First-principles data

wurtzite ZnO (space group P63mc), Sn on Zn's site next to Sn on Zn's site, charge +2 by r2SCAN (remark: such values missed their lab check) -> initial-state O 1s binding-energy shift from the perfect crystal (one atom 1.6 Å from the defect's centre) 1.33 eV, initial-state O 1s binding-energy shift from the perfect crystal (mean over 3 atoms 2.6 Å from the defect's centre, the lower in value of 2 sorts there) 1.40 eV, initial-state O 1s binding-energy shift from the perfect crystal (one atom 2.6 Å from the defect's centre, the higher in value of 2 sorts there) 1.46 eV, initial-state O 1s binding-energy shift from the perfect crystal (mean over 2 atoms 3.3 Å from the defect's centre) 1.58 eV, initial-state O 1s binding-energy shift from the perfect crystal (mean over 2 atoms 3.6 Å from the defect's centre) 0.84 eV
AlN(10$\bar{1}$0) with all Al on-top sites singly occupied by NH$_{2}$ and all N on-top sites by H, band of the scissor of NH2 bonded to Al (mixed with the scissor of NH2 bonded to Al and Mo; 5 modes per cell) at the reacting site after the step N-H* + MoO2Cl2 → N-MoO2Cl* + HCl, 0.9 nm² supercell by PBEsol (remark: not checked against measurements; the product may have lower forms) -> infrared intensity (per cell, field normal to the surface) 48 km/mol